Formula & Space group & Functional & Bulk modulus B [GPa] \\
\hline
MgScCuP$_2$ (magnesium scandium copper phosphide) & P3m1, No. 156 & DFT (PBEsol) & 64 \\
ZrIrGe (zirconium iridium germanide) & P$\bar{6}$m2, No. 187 & MACE-MPA-0 (machine-learned potential) & 168 \\
La$_2$NiN$_2$ (lanthanum nickel nitride) & I4/mmm, No. 139 & DFT (PBEsol) & 122 \\
intermetallic Mg$_2$Y$_2$AgAu$_3$ & I4mm, No. 107 & DFT (PBEsol) & 83 \\